DFT results

B2GP-PLYP-D3(BJ)//ωB97X-D3(BJ) predicts that SiH(SH) → SiH + SH (gas phase) (remark: not checked against measurements) has a bond dissociation energy at 0 K of 3.75 eV. GGA-PBEsol predicts that hexagonal La₃TiBi₅ (space group P6₃/mcm) (r2SCAN structure) (remark: without dispersion, so weakly bound layers or chains may lie too far apart) has a ballistic conductance per area (across the (0001) plane) of 0.292 ×10¹⁵ S/m², a ballistic conductance per area (across the (10-10) plane) of 0.125 ×10¹⁵ S/m², a ballistic conductance per area (across the (11-20) plane) of 0.126 ×10¹⁵ S/m² and a ballistic conductance per area (across the (10-11) plane) of 0.259 ×10¹⁵ S/m². DD-PBE0 on HSE06 geometries gives the (Ga_Si + Sn_Si) complex in diamond cubic Si (charge 0, spin 1/2, about C3v symmetry, nucleus: Si with 4 Si at 2.35 to 2.36 Å, 5.94 Å from the atom with the most spin, mean of 3 alike) (remark: probably depends on the cell's size) a net spin on the atom (in its Voronoi cell) of 0.011 electrons. PBE0-D3(BJ)//ωB97X-D3(BJ) predicts that the gas-phase dissociative ionization e⁻ + AuMe(N2) → AuMe + N2⁺ + 2 e⁻ (remark: not checked against measurements) has a thermochemical threshold energy at 0 K of 16.40 eV. scalar-relativistic r2SCAN gives an isolated pair of neutral Te and Hf atoms (lowest electronic state found) a highest occupied orbital energy (1.5 Å apart) of -3.79 eV, a highest occupied orbital energy (1.6 Å apart) of -4.19 eV, a highest occupied orbital energy (1.8 Å apart) of -4.34 eV, a highest occupied orbital energy (2 Å apart) of -4.52 eV, a highest occupied orbital energy (2.2 Å apart) of -4.72 eV and a highest occupied orbital energy (2.4 Å apart) of -4.93 eV. rev-vdW-DF2 gives Ti substituting for one Sc atom at a depth of 2.6 Å in Al/Sc-terminated Al₃Sc(111) a height of Ti above the clean surface's top atoms of -2.71 Å, a displacement of Ti from the lattice site of 0.12 Å, a distance from Ti to the nearest Al of 2.76 Å, a Bader charge of Ti of 0.80 e and a largest displacement of a host atom of 0.09 Å. GGA-PBEsol gives Sb_4 supported on single-layer h-BN (unreacted with the surface) (remark: the same calculation in r2SCAN+rVV10 missed its lab check) an energy of the heaped or upright form less the flat-lying form of -1.98 eV. HSE gives the point defect Li_In in bixbyite In₂O₃ (space group Ia3̄) (charge -1, spin 1/2, on the In site with 6 O at a mean 2.19 Å, about C1 symmetry, nucleus: O with 1 Li at 2.09 Å and 3 In at 2.15 to 2.18 Å, 2.92 Å from the atom with the most spin) (remark: this charge is never the stable one) an isotropic ¹⁷O hyperfine coupling a of -5.49 MHz, an axial ¹⁷O hyperfine coupling b (A∥ = a + 2b) of -6.45 MHz, a quadrupole coupling eQVzz/h of ¹⁷O of 2.65 MHz, a field-gradient asymmetry η of 0.22, a net spin on the atom (in its Voronoi cell) of 0.035 electrons and a net s spin on the atom (in its PAW sphere) of 0.001 electrons. rev-vdW-DF2//r2SCAN+rVV10 gives the etch step (*O)SiF3 + HF(g) → *OH + SiF4(g) (HF breaking the last Si-O back bond; once the site has reacted with 1 HF) on OH-terminated α-quartz SiO₂(0001) (9.7 geminal silanols/nm²) (1.44 nm² cell) (remark: not checked against measurements) an adsorption energy before reaction (negative if bound) of -0.49 eV, a reaction energy (from the separated reactants to the separated products) of -0.38 eV, a reaction energy (from the separated reactants to the adsorbed products, before desorption) of -0.54 eV and a desorption energy of the gaseous product of 0.16 eV. HSE06 ΔSCF on r2SCAN+rVV10 geometries predicts that a C atom (in C8H10O2Ru; bonded to O and Ru; one of 2 alike) of the adsorbed product of the step Ru(dmbd)(CO)3 → Ru(dmbd)(CO)2* + CO (dmbd = 2,3-dimethylbutadiene) on NH₂- and NH-covered beta-phase Si₃N₄(0001) (6.0 and 6.0 per nm², respectively) (coverage 0.67 per nm²) (remark: its lab check passed, but had no case like this; the product may have lower forms) has a core-level C 1s binding energy (from the vacuum level of the adsorbate-free surface, calibrated to one measured line) of 290.88 eV. HSE06 on r2SCAN geometries predicts that an O atom (bonded to 1 Ga and 3 Zn; 3.25 Å from the defect) at an O vacancy (charge 0; the missing O was bonded to 2 Ga and 1 Zn; nearest metals Ga at 1.6 Å, Ga at 1.6 Å, Zn at 2.9 Å, Zn at 3.4 Å and Zn at 3.4 Å) in a-GaZnO (Ga:Zn = 1:2) (remark: such values missed their lab check; a learned potential made the glass; includes a lasting rearrangement of the glass) has a quadrupole coupling C_Q of ¹⁷O of 3.23 MHz. r2SCAN+rVV10 predicts that wz-Al₀.₆₇Sc₀.₃₃N with a cation-site Y concentration of 8.33% ((0001) film at 0% biaxial strain, one quasi-random Al28Sc16Y4N48 cell, single domain) (remark: not checked against measurements) has an elastic constant C11 of 277 GPa, an elastic constant C12 of 149 GPa, an elastic constant C13 of 132 GPa, an elastic constant C33 of 195 GPa and an elastic constant C44 of 96 GPa. r²SCAN predicts that a Ga atom (neighbours O at 1.82, 1.83 and 1.84 Å; H at 1.60 Å; nearest metal Ga at 2.84 Å; 1.6 Å from the defect) at an O vacancy holding one H (charge -1; as H on metal; the missing O was bonded to 1 Ga and 2 Zn; nearest metals Zn at 1.9 Å, Ga at 2.0 Å, Zn at 2.1 Å, Ga at 2.6 Å and Zn at 2.9 Å) in amorphous InGaZnO4 (remark: not checked against measurements; a learned potential made the glass; metals trap two of the electrons, and in HSE06 such forms are almost never as stable as charge +1; includes a lasting rearrangement of the glass; without the cell's charged background, about 0.2 eV higher per unit of positive charge; with the core hole its sign may differ) has an initial-state Ga 1s binding-energy shift (relative to its element's mean in the defect-free film) of 0.10 eV and an initial-state Ga 1s binding-energy shift (relative to the same atom without the defect) of 0.25 eV. GGA-PBEsol gives a 4-atom Rh cluster on monolayer 1T-SnS2 (unreacted with the surface) (remark: the same calculation in r2SCAN+rVV10 missed its lab check; rests on an intact structure that is metastable against reacting with the surface; the flat form isn't level) an energy of the heaped or upright form less the flat-lying form of 1.78 eV. PBEsol on rescaled r2SCAN geometries gives an unsupported (001) film with a thickness of 1.02 nm, made of tetragonal TiAl (space group P4/mmm) (indices of the four-atom cell, 5 atomic layers, both faces Al-terminated, 300 K, current along [100]) (remark: not checked against measurements) a ballistic conductance per width (Fermi level shifted by -0.2 eV) of 11.3 G₀/nm, a ballistic conductance per width (Fermi level shifted by -0.1 eV) of 12.2 G₀/nm, a ballistic conductance per width (Fermi level shifted by +0.1 eV) of 6.26 G₀/nm and a ballistic conductance per width (Fermi level shifted by +0.2 eV) of 4.12 G₀/nm. RPBE gives copper impurity diffusion along the Σ7 [1̄11](321) STGB of FCC aluminum (remark: the same calculation in r2SCAN missed its lab check) a segregation energy from its most stable site in bulk Al (negative if bound) of -0.35 eV.